DFT results

Calculations on oxygen vacancy near the a-HfO2/a-In2O3 interface (5.4 Å into the a-HfO2 from interface 1) with TASK (remark: one site in one model; one charge is only metastable; the same calculation in HSE06 missed its lab check) yield a (+1/0) charge transition level above the VBM of amorphous In2O3 of 2.95 eV.